First-principles data

rev-vdW-DF2 run on surface-bound Ru(CH2C(CH)CH2) on ruthenium (0001) finished: d_min(Ru_ads-Ru_surf) = 2.35 angstrom, nearest surface Ru distance from adsorbate C = 2.09 angstrom, internal Ru-C bond length of the adsorbate = 2.02 angstrom, r_max(C–C), adsorbate-internal bonds = 1.46 angstrom
LAK on r2SCAN geometries run on amorphous oxide with a metal composition of In:Ga:Zn = 10:1:1, In atom (neighbours O at 2.03, 2.10, 2.19 and 2.31 Å; H at 1.85 Å; nearest metal Ga at 3.16 Å; 1.85 Å from the defect) at an O vacancy holding one H (charge +1; as H on metal; the missing O was bonded to 4 In; nearest metals In at 2.0 Å, In at 2.3 Å, In at 2.6 Å, In at 2.7 Å and Ga at 3.4 Å) (remark: such values missed their lab check, which had only other elements; a learned potential made the glass) finished: ¹¹⁵In NMR quadrupolar coupling parameter C_Q = -269 MHz, quadrupole asymmetry parameter η = 0.39